{"compound": "wurtzite AlN", "system": "boron-vacancy pair (B_Al–V_Al), charge -1, spin 1, about C1 symmetry, nucleus: B with 4 N at 1.59 to 1.66 Å, part of the defect, 1.59 Å from the atom with the most spin", "method": "HSE", "remark": "in a test radical the isotropic part was over 25% off the all-electron value", "¹¹B isotropic HFCC [MHz]": -11.8, "axial part b of the boron-11 hyperfine tensor (where A∥ = a + 2b) [MHz]": 1.34}
{"compound": "hydroxylated ZrO2(-111) of the monoclinic phase, with 4.5 bridging OH groups per nm²", "system": "reaction O-H* + AlCl3 → O-AlCl2* + HCl (first ligand exchange), 1.33 nm² cell", "method": "r²SCAN+rVV10", "zero-point energy correction to the reaction energy (separated reactants to separated products) [eV]": -0.10}
{"compound": "amorphous In-Ga oxide (In:Ga = 1:2)", "system": "H atom (of a hydroxyl; nearest O at 0.973 and 2.42 Å; its O has Ga at 2.01 Å (which has 5 O), In at 2.20 Å (6 O)) at interstitial H (charge -1; as a hydroxyl; nearest metals Ga at 2.4 Å, Ga at 2.6 Å, In at 2.7 Å, Ga at 2.9 Å and In at 2.9 Å)", "method": "HSE06 on r²SCAN geometries", "remark": "such values missed their lab check, which had only other elements; a learned potential made the glass; metals trap two of the electrons, and in HSE06 such forms are almost never as stable as charge +1; includes a lasting rearrangement of the glass", "nuclear quadrupole coupling constant C_Q of ²H [MHz]": 0.279, "asymmetry parameter η of the electric field gradient tensor": 0.02}
{"compound": "hafnium oxide (HfO2)", "space_group": "Pca21", "system": "silicon-strontium pair (Si_Hf–Sr_Hf), in its lowest form at each charge", "method": "r²SCAN", "remark": "not checked against measurements", "minimum eigenvalue of the elastic dipole tensor P(q = -2), electron chemical potential at the VBM (positive for a defect that expands the host) [eV]": 0.0, "P_2 (principal elastic dipole components ordered P_1 ≤ P_2 ≤ P_3, positive = expansive), q = -2, E_F = E_VBM [eV]": 19.5, "highest principal component of the elastic dipole tensor, P_max (charge state -2, Fermi level at the valence band maximum, positive for expansion of the host) [eV]": 26.2}
{"compound": "Re", "space_group": "P63/mmc", "system": "nitrogen interstitial (N_i), most stable site, N next to 6 Re, N taken from NH3 with release of H2", "method": "r²SCAN+rVV10 on rescaled r²SCAN geometries", "remark": "the same calculation in r2SCAN missed its lab check on heats of solution", "solution energy E_sol excluding zero-point energy [eV]": 1.06, "solution energy including r2SCAN zero-point energy [eV]": 0.65}
{"compound": "additional N atom in a-Ru50Ta50", "system": "mean over cells, without zero-point energy", "method": "PBEsol on rescaled r²SCAN geometries", "remark": "not checked against measurements; a most stable site has a host atom moved to another place, and a lower one may have been missed; for H in metallic glasses such barriers are mostly above the measured ones; a learned potential made the glass", "E_a for diffusion [eV]": 1.73}
{"compound": "hydroxylated w-ZnO(0001) with a bridging OH coverage of 5.6 nm⁻²", "system": "surface Zn atom (bonded to 3 O, and to O of the adsorbate; 1.2 Å below the adsorbate-free surface's top heavy atom) beside reacted H2O2 (split into HO2 (on Zn) and H (on O)), coverage 0.92 per nm²", "method": "r²SCAN on r²SCAN+rVV10 geometries", "remark": "the slab has an unscreened polarization field; other products may be lower", "Zn Bader charge (ground state) [e]": 1.28, "Q_Bader of Zn (final state, incl. core-hole charge) [e]": 1.86}
{"compound": "bare (111)-oriented Al", "system": "band of the skeletal bend at N bonded to Al, two C and Hf (mixed with the Hf-N stretch of N bonded to Al, two C and Hf; Al-N stretch of N bonded to Al, two C and Hf; the lower in wavenumber of 2 such; one mode per cell) at the reacting site after the step Hf(NMe2)4 → Hf(NMe2)3* + NMe2*, 1.1 nm² cell", "method": "rev-vdW-DF2", "remark": "such values missed their lab check in r2SCAN+rVV10; the product may have lower forms", "ω_harm [cm^-1]": 409}
{"compound": "rutile GeO2", "system": "gallium-gallium pair (Ga_Ge–Ga_Ge), in its lowest form at each charge", "method": "DD-r²SCAN", "remark": "the supercell may bias an open shell's anisotropy; not checked against measurements", "minimum eigenvalue of the elastic dipole tensor P(q = -1), electron chemical potential at the VBM (positive for a defect that expands the host) [eV]": 5.8, "P_2 (principal elastic dipole components ordered P_1 ≤ P_2 ≤ P_3, positive = expansive), q = -1, E_F = E_VBM [eV]": 14.2, "highest principal component of the elastic dipole tensor, P_max (charge state -1, Fermi level at the valence band maximum, positive for expansion of the host) [eV]": 15.8}
{"compound": "reaction Al(CH3CH(CH2)CH3)2(N(CH3)2)* → Al(CH3CH(CH2)CH3)2* + N(CH3)2* on Al-terminated D023-ZrAl3(110)", "method": "r²SCAN+rVV10//rev-vdW-DF2", "remark": "this method puts whole depositions too far uphill", "ΔE_r (each adsorbed species calculated separately) [eV]": -0.41}
{"compound": "amorphous In2O3", "system": "In atom (neighbours O at 2.13, 2.18, 2.22, 2.40 and 2.44 Å; H at 1.81 Å; nearest metal In at 3.05 Å; 1.81 Å from the defect) at interstitial H (charge -1; as H on metal; nearest metals In at 1.8 Å, In at 2.0 Å, In at 2.9 Å, In at 3.1 Å and In at 3.1 Å)", "method": "LAK ΔSCF on r²SCAN geometries", "remark": "not checked against measurements; a learned potential made the glass; usually not the lowest form at this charge; includes a lasting rearrangement of the glass; without the cell's charged background, about 0.2 eV higher per unit of positive charge", "In 3d binding energy relative to the average for indium in the defect-free film [eV]": 0.17}
{"compound": "hexagonal La2O3", "space_group": "P-3m1", "system": "silicon-oxygen pair (Si_La–O_i), charge 0, spin 1/2, about C1 symmetry, nucleus: Si with 4 O at 1.65 to 1.66 Å, part of the defect, 3.07 Å from the atom with the most spin", "method": "HSE", "remark": "this charge is never the stable one", "atomic spin population (Voronoi partitioning) [electrons]": -0.001, "PAW-sphere s spin population of the atom [electrons]": -0.002, "atomic p spin population ρ_p (PAW sphere) [electrons]": -0.003, "integrated d spin density inside the atomic PAW sphere [electrons]": 0.002}
{"compound": "pre-reaction complex of the gas-phase protolysis AlF3 + HBr → AlBrF2 + HF", "system": "singlet", "method": "ωB97X-D3(BJ)", "Al–F separation for the bond that undergoes scission in the reaction [Å]": 1.66, "MBO of the Al–F bond that breaks in the reaction": 1.07, "H–Br separation for the bond that undergoes scission in the reaction [Å]": 1.43, "MBO of the H–Br bond that breaks in the reaction": 0.95, "Al–Br distance (bond formed in the reaction) [Å]": 2.60, "bond order (Mayer) of the Al–Br bond formed on going from reactants to products": 0.41}
{"compound": "the reaction Ru(CH2CHCHCH2)(PhEt)* → Ru(CH2CHCHCH2)* + PhEt* on Ru(0001) precovered with 1.3 PhEt per nm²", "system": "1.59 nm² cell, PhEt: ethylbenzene", "method": "r²SCAN+rVV10//rev-vdW-DF2", "remark": "the same calculation in rev-vdW-DF2 missed its lab check on clean surfaces' barriers; an adsorbate's ring lies on the surface, and has nearly left its metal; an earlier saddle may be higher", "activation energy (E_a) relative to the adsorbed reactant state [eV]": 0.17}
{"compound": "indium phosphide (InP)", "space_group": "F-43m", "system": "substitutional Cu on the In site at the In-core 90° Shockley partial, Burgers vector 1/6⟨112⟩, line along ⟨110⟩, glide plane (111), core structure: glide set, with the double-period reconstruction, one defect per 16.7 Å of line", "method": "HSE06 on r²SCAN geometries", "remark": "the same calculation in r2SCAN missed its lab check in Si", "E_bind to the dislocation, positive when bound, E_F at 64% of E_g from the valence band maximum, q_core = 0 and q_bulk = -2 [eV]": 1.37, "segregation energy to the dislocation for charge state 0, sign chosen so that positive means attraction [eV]": 2.24}
{"compound": "SiO2 on Si0.75Ge0.25(110) strained to Si", "system": "Si atom (bonded to 4 Si at 2.35 to 2.42 Å; 1.3 Å from the defect's centre; 0.5 Å into the Si0.75Ge0.25 from the interface) at an O vacancy (charge 0; 0.6 Å into the amorphous SiO2 from the interface) in a stack", "method": "r²SCAN ΔSCF on HSE06 geometries", "remark": "atoms' shifts narrowly missed their lab check; one small model of the interface; the frozen core made Si's shifts 12% too large in test molecules", "change in the same atom's Si 2p binding energy on introducing the defect [eV]": -0.67}